Simulation summary

HSE06+D3 gives a free-standing 2D crystal of GeSSe (space group Pmm2) (layer number N = 1) (remark: doubtful) an electron affinity (EA) of 3.61 eV.
rev-vdW-DF2 gives a free-standing 2D crystal of bismuth tribromide (space group P21/c) (layer count 2) an electron affinity (EA) of 4.46 eV.
r2SCAN+D3(BJ) predicts that a free-standing 2D crystal of ScTaS4 (space group P2/m) (layer number N = 1) has an electron affinity (EA) of 5.95 eV.
MS1 gives a Cs2CaCd2S4(010) slab (space group C2/m) (8.4 Å thick film) an electron affinity (EA) of 2.28 eV.
SCAN+rVV10 gives a CdHg4ZnS6(010) slab (space group Cm) (18.4 Å thick film) an electron affinity (EA) of 5.22 eV.
DFT-HSE06 gives an In5N2AsSb2(010) slab (space group Cm) (4.0 Å thick film) an electron affinity (EA) of 3.40 eV.
DFT-r2SCAN gives an ordered In2S1.5Se1.5(100) slab (space group C2) (19.6 Å thick film) an electron affinity (EA) of 5.39 eV.
DFT-PBEsol predicts that a Ga3Al2N2P3(010) slab (space group Cm) (3.6 Å thick film) has an electron affinity (EA) of 3.58 eV.